Simulation summary

Crystal & Symmetry & Functional & Remark & Lowest optical phonon at the zone centre (negative if imaginary) [cm⁻¹] \\
\hline
Zr$_5$TiZn$_4$ & P4/mmm, no. 123 & PET-OMAD-S (machine-learned potential) & doubtful: it relaxed to a cell whose proportions differ from the given one's by over 8% & 53.95 \\
Ta$_2$RuAl$_3$ & P6$_3$/mmc, no. 194 & GGA-PBEsol & - & 87.20 \\
La$_3$CoGa$_3$Ge$_2$ & P$\bar{6}$2m, no. 189 & GGA-PBEsol & - & 73.56 \\
Ni$_3$AgAl$_4$ & P4/mmm, no. 123 & GGA-PBEsol & - & 73.12 \\
TaNb$_5$Mo$_6$ & Immm, no. 71 & GGA-PBEsol & - & 128.4 \\
Zr$_2$Sn & I4/mmm, no. 139 & PET-MAD-S 1.6 (machine-learned potential) & - & 149.5 \\
BaPdZn$_2$ & R3m, no. 160 & GGA-PBEsol & - & 48.95 \\
SrMg$_2$Rh & R3m, no. 160 & GGA-PBEsol & - & 83.17 \\
Mn$_2$Fe$_2$Co & Fmmm, no. 69 & GGA-PBEsol & - & 70.27 \\
VWMoGe$_6$ & Fmm2, no. 42 & PET-OMat-S (machine-learned potential) & - & 103.2 \\
InCuGa$_2$O$_4$ & P$\bar{6}$m2, no. 187 & SevenNet-0 (machine-learned potential) & - & 27.15 \\
MgCd$_2$ZnO$_4$ & C2/m, no. 12 & MACE-MPA-0 (machine-learned potential) & - & 93.03 \\
Ba$_3$Ca$_4$ & I4/mmm, no. 139 & PET-MAD-S 1.6 (machine-learned potential) & doubtful: it relaxed to a cell whose proportions differ from the given one's by over 8% & 38.87 \\
ThOHCl & R$\bar{3}$m, no. 166 & rVV10 & - & 64.82 \\
Nb$_3$MoRu$_2$ & P4/mmm, no. 123 & GGA-PBEsol & - & 90.52 \\
RhPt$_8$Al$_2$ & C2/m, no. 12 & PET-OMat-S (machine-learned potential) & - & 63.42 \\
TaW$_2$Mo & Imm2, no. 44 & MACE-MPA-0 (machine-learned potential) & - & 142.9 \\
RhPt$_3$In & Cmcm, no. 63 & GGA-PBEsol & - & 60.41 \\
CoPdSi & P4/nmm, no. 129 & PET-OMat-S (machine-learned potential) & - & 112.4 \\
Ge4C & R-3m & GGA-PBEsol & - & 47.80 \\
ZrTaC & C2/m, no. 12 & PET-MAD-S 1.6 (machine-learned potential) & - & 134.7 \\
CaVGe3 & P63/mmc & PET-OMAD-S (machine-learned potential) & - & 82.15 \\
MgZr$_6$Bi$_2$ & P$\bar{6}$2m, no. 189 & GGA-PBEsol & - & 72.69 \\
Ga8Te3Se5 & Cm & PET-OMAD-S+D3(BJ) (machine-learned potential) & - & 39.62 \\